DFT results

Compound; Space group; System; Functional; Remark; Result
SnSiO4; P21, monoclinic; +2% biaxial strain parallel to (001); DFT-PBEsol; -; "cell parameter a 5.361 Å; length of lattice vector b 9.029 Å; c 5.283 Å; D_calc 3.157 g/cm3; avg. NN distance r_NN 1.677 Å; min. Si–1NN distance 1.615 Å"
MnCl2; C2/m, monoclinic; -; hybrid DFT (HSE06); -; calculated energy band gap 4.89 eV
GaS; P63mc, hexagonal; applied [1-100]–[11-20] shear of +1.12%; DFT (LDA); doubtful; electron effective mass m* 0.17 m₀
GeSiO4; I-4, tetragonal; -; DFT-PBE; without LO-TO splitting; top zone-centre optical mode 946 cm-1